Calculated properties

| crystal | space group | theory | calculated VBM–CBM gap [eV] |
|---|---|---|---|
| MgHg3Se4 | P-43m | G0W0 with spin-orbit coupling | 0.6 |